Calculations on the (010) Ni2SrSi surface (Pmmn) (terminated by Ni over SrSi) with DFT-r2SCAN yield an outer atoms move out from slab middle (Ni) of -0.18 Å. With DFT-r2SCAN, we obtain for the (01-12) surface of NaSr3SbO6 (R-3c) (ending in half a plane of NaSr over O) an outer atoms move out from slab middle (Na) of 0.07 Å and an outer atoms move out from slab middle (Sr) of -0.29 Å. Calculations on the (10-11) surface of Hf2Ta2Al3 (P6/mmm) (ending in half a plane of Al over Ta) with DFT-r2SCAN yield an outer atoms move out from slab middle (Al) of -0.06 Å. Calculations on the (001) Ga3PdRu2 surface (Cmmm) (terminated by a half-occupied layer of Ga over Ru2Pd) with DFT-r2SCAN yield an outer atoms move out from slab middle (Ga) of -0.24 Å. With DFT-r2SCAN, we obtain for the (100) surface of Eu2Os3B5 (C2) (ending in Eu over B) an outer atoms move out from slab middle (Eu) of 0.03 Å. Calculations on the (103) Mn2BaP2 surface (I4/mmm) (terminated by Mn over P) with DFT-r2SCAN yield an outer atoms move out from slab middle (Mn) of -0.15 Å. With DFT-r2SCAN, we obtain for the (0001) B35 SnCo surface (terminated by a half-occupied layer of Sn over Co3Sn) an outer atoms move out from slab middle (Sn) of 0.02 Å. With DFT-r2SCAN, we obtain for a (001)-oriented surface of CaCO3 (calcium carbonate) (P-1) (terminated by O over O and CaC) an outer atoms move out from slab middle (O) of -0.27 Å. Calculations on the (111) rocksalt yttrium monoantimonide surface (Fm-3m) (terminated by a half-occupied layer of Y over Sb) with r2SCAN+rVV10 yield an outer atoms move out from slab middle (Y) of -0.54 Å. Calculations on the (001) surface of Ho3Pt (Pnma) (ending in Pt over Ho) with DFT-r2SCAN yield an outer atoms move out from slab middle (Pt) of -0.61 Å. With DFT-r2SCAN, we obtain for the (100) surface of Zr2Ti2N3 (C2/m) (ending in half a plane of N over Zr) an outer atoms move out from slab middle (N) of -0.22 Å. Calculations on the (001) RhScSi2 surface (Pnma) (terminated by Sc over Si) with DFT-r2SCAN yield an outer atoms move out from slab middle (Sc) of -0.11 Å. Calculations on the (001) surface of K3NbS4 (Pnma) (ending in S over 2 K) with r2SCAN+rVV10 yield an outer atoms move out from slab middle (S) of 0.08 Å. With DFT-r2SCAN, we obtain for the (110) cubic strontium titanium trioxide surface (terminated by a half-occupied layer of O over SrTiO) an outer atoms move out from slab middle (O) of -0.33 Å. With DFT-r2SCAN, we obtain for the (001) AlZn2Rh4Ti surface (P4/mmm) (terminated by a half-occupied layer of ZnAl over 2 Rh) an outer atoms move out from slab middle (Zn) of -0.07 Å and an outer atoms move out from slab middle (Al) of -0.35 Å. Calculations on the (111) Ga2Ba3N4 surface (Pnna) (terminated by Ba over Ga and N) with DFT-r2SCAN yield an outer atoms move out from slab middle (Ba) of -0.07 Å.